CCSD(T) with measured sublimation enthalpies predicts that the reaction Ru(dmpd)2(g) + 3/2 (CH3)3CNH2(g) → Ru(s) + 37/4 C2H4(g) + 3/2 HCN(g) (dmpd: 2,4-dimethylpentadienyl) has a reaction enthalpy at 298 K of 7.47 eV. ωB97M(2) with measured sublimation enthalpies predicts that the reaction Rh(acac)3(g) + 9 HCHO(g) → Rh(s) + 9/2 C2H4(g) + 15 CO(g) + 21/2 H2(g) (acac: acetylacetonate) (remark: the same calculation in ωB97M-V missed its lab check) has a reaction enthalpy at 298 K of 7.12 eV. ωB97M(2) with measured sublimation enthalpies gives the reaction Mo(N(CH3)2)4(g) + 4 CH3OH(g) → Mo(s) + 4 HCN(g) + 4 CO(g) + 12 H2(g) + 4 CH3(g) (remark: the same calculation in ωB97M-V missed its lab check) a reaction enthalpy at 298 K of 14.62 eV.